Computed values

Formula, Case, Method, Remark, Thermodynamically stable charge state for all Fermi levels in the SnO gap [e]
regular Sn-Al bond near the interface of amorphous Al2O3 on SnO(001), "located in SnO, interface 1 at a distance of 0.7 Å", HISS, one site in one model; shallow levels aren't counted, 0.00